First-principles data

Compound; Symmetry; Theory; Result
ordered Sr0.8Ca0.2O; I4/m, #87; PBE0; static relative permittivity 19.4
Sr2SbCl; R-3m; G₀W₀@r2SCAN; "one-shot GW gap E_g to which the spectrum is adjusted 2.01 eV; calculated electronic energy gap E_g in the G0W0 approximation 2.01 eV"
Ca2PbSi3O9; P-1; HSE06; κ_L along the highest-κ_L direction (HSE06, 300 K) 2.19 W/mK
HfTeS; P3m1; LDA; K_0 32 GPa